DFT results

* InGa6AsSb6 (Cm), neutral gallium vacancy defect (Vac_Ga) (site 2 of 6), 42-atom host supercell: PBEsol avg. 1NN radial relaxation around the defect (+ outward, − inward) -0.165 Å, largest displacement of a host atom 0.599 Å
* La2MoO6 (P2_1/c), neutral oxygen vacancy defect (Vac_O) (site 3 of 3), 36-atom host supercell: r²SCAN (remark: doubtful: two programs disagree under PBEsol) total magnetic moment per cell 2 Bohr magnetons, max. atomic spin moment m_s 0.477 Bohr magnetons
* HfTi3Ta4Cr4 (P2/m): HSE06 atomic volume 15.6 A^3/atom
* Mg4HfZrTi2O12 (R3): r²SCAN m_e* 4.90 m0